Calculated properties

Al/Sc-terminated Al₃Sc(111) with adsorbed Al(C₂H₅)₂Cl by optB88-vdW//rev-vdW-DF2 (remark: the same calculation in rev-vdW-DF2 missed its lab check on binding energies) → harmonic ΔG_ads at 300 °C, 10 Pa -0.18 eV, harmonic ΔG_ads at 400 °C, 10 Pa 0.09 eV